Calculated properties

When Zr3TiO8 [I-42m] is calculated with PET-OMAD-S (machine-learned potential), the energy of mixing from ZrO2 and TiO2 in the P42/nmc structure is -24.99 meV/atom.
When ZrTiO4 [I41/a] is calculated with PBE (remark: doubtful: it includes the strain energy of another functional's geometry), the energy of mixing from ZrO2 and TiO2 in the P42/nmc structure is -62.14 meV/atom.